According to DFT-r2SCAN, lithium hydroxide (LiOH) in P42, No. 77 has a D_calc of 1.63 g cm⁻³, a decomposition energy ΔEd (compound minus competing phases) of 48 meV atom⁻¹ and a crystal binding energy relative to isolated atoms of 3.85 eV per atom. In experiments on LiOH (P4/nmm), the cohesive energy is 1111.1 kJ/mol (298.15 K, atomisation enthalpy at 298 K). In experiments on LiOH (tetragonal, P4/nmm), the density is 1.45 g/cm³. At the r²SCAN+rVV10 level, Bi1 O2 Tl1 in P2/c, No. 13 shows a D_calc of 9.27 g cm⁻³ and a crystal binding energy relative to isolated atoms of 3.73 eV per atom. At the r²SCAN+rVV10 level, Ge1 Pt1 Th1 in F-43m, No. 216 shows a D_calc of 11.55 g cm⁻³, a decomposition energy ΔEd (compound minus competing phases) of 134 meV atom⁻¹ and a crystal binding energy relative to isolated atoms of 6.56 eV per atom. At the DFT-PBE level, BaLaBi in I4/mmm shows a D_calc of 6.65 g cm⁻³, a decomposition energy ΔEd (compound minus competing phases) of 18 meV atom⁻¹, a crystal binding energy relative to isolated atoms of 3.66 eV per atom and an electronic density of states at the Fermi level N(EF) of 1.21 per eV per atom.